DFT results

## monoclinic Sn3BrF5 (space group #14)
r²SCAN results
electrons per atom (filled shells, Sn 5s): 1.8
band centre from the valence band top (filled shells, Sn 5s): -3.73 eV
electrons per atom (filled shells, Sn 5p): 0.9
band centre from the valence band top (filled shells, Sn 5p): -3.69 eV
electrons per atom (filled shells, Br 4p): 5.5
band centre from the valence band top (filled shells, Br 4p): -1.38 eV